Crystal, Functional, Remark, Diffusion barrier of the Al_RuV_Ru pair along [1-100] [eV], Diffusion barrier of the Al_RuV_Ru pair along [22-4-3] [eV], Em^[1-100] (Al interstitial/interstitialcy) [eV], Em^[22-4-3] (Al interstitial/interstitialcy) [eV]
Al diffusion along the (11-24)[1-100] symmetric tilt grain boundary in hcp Ru, DFT (PBEsol), the same calculation in r2SCAN missed its lab check, 1.80, 1.79, 2.36, 2.00